Pd4Au4Bi (#139)
functional: r2SCAN meta-GGA
modulus of rigidity: 27.9 GPa
elastic modulus: 78.8 GPa
transverse contraction ratio: 0.41
ρ: 15.3 g/cm^3
incompressibility K: 149 GPa
elastic anisotropy index Aᵁ: 1.1

TaWNi6 (#25)
functional: r2SCAN meta-GGA
elastic constant C44: 101 GPa
elastic constant C55: 79.3 GPa
elastic constant C66: 66.1 GPa